First-principles data

At the optB88-vdW level, the neutral point defect N(i) in ThCr2Si2-type BaRh2As2 (25 atoms per supercell) shows a near-Fermi-level density of states (DOS, window half-width ≈ 0.4 eV) of 0.505 states/eV per atom.
At the PBE level, the point defect Sn(Si) in orthorhombic TiNiSi (1 out of 8) shows a near-Fermi-level density of states (DOS, window half-width ≈ 0.4 eV) of 0.569 states/eV per atom.
At the PBEsol level, the point defect Mn(Re) in W6Re (P-1, #2) (1 out of 4) shows a near-Fermi-level density of states (DOS, window half-width ≈ 0.4 eV) of 0.601 states/eV per atom, a spin polarisation in the vicinity of the Fermi level of 8.42 %, a cell spin magnetic moment of 2.688 μ_B and a maximum site-projected spin moment of 2.450 μ_B.
At the r2SCAN level, Zr6FeTe2 (P-62m) shows a near-Fermi-level density of states (DOS, window half-width ≈ 0.4 eV) of 0.800 states/eV per atom.
According to LAK, Pd2GeSi (Pmn21) (under -3% of biaxial strain in the (010) plane (on the ordered crystal's own axes)) has a near-Fermi-level density of states (DOS, window half-width ≈ 0.4 eV) of 0.233 states/eV per atom.
At the LDA level, LaPtIn (P-62m, #189) shows a near-Fermi-level density of states (DOS, window half-width ≈ 0.4 eV) of 0.672 states/eV per atom.
At the AM05 level, AlBNP (Pmm2, #25) shows a near-Fermi-level density of states (DOS, window half-width ≈ 0.4 eV) of 0.174 states/eV per atom.
According to PBE, the point defect Sb(Ta) in BaSrHfTaO6 (F-43m, #216) (1 out of 4) has a near-Fermi-level density of states (DOS, window half-width ≈ 0.4 eV) of 0.118 states/eV per atom.
According to r2SCAN+SOC, V substituting for Hf in Hf2Au (I4/mmm) (under -0.75% of biaxial strain in the (001) plane, 1 in 18) has a near-Fermi-level density of states (DOS, window half-width ≈ 0.4 eV) of 0.487 states/eV per atom.
At the r2SCAN level, the point defect Bi(Sn) in SnZnSeTe (R3m, #160) (1 out of 7) shows a near-Fermi-level density of states (DOS, window half-width ≈ 0.4 eV) of 0.220 states/eV per atom.
At the LAK level, the point defect Ti(Sc) in ScRh3B (Pm-3m, #221) (25% Ti-doped) shows a near-Fermi-level density of states (DOS, window half-width ≈ 0.4 eV) of 0.463 states/eV per atom.
At the vdW-DF level, the neutral point defect V(Mn) in InMnO3 (P63/mmc, #194) (30 atoms per supercell) (remark: not the ground state) shows a near-Fermi-level density of states (DOS, window half-width ≈ 0.4 eV) of 0.111 states/eV per atom, a spin polarisation in the vicinity of the Fermi level of 76.33 %, a cell spin magnetic moment of 17 μ_B and a maximum site-projected spin moment of 3.377 μ_B.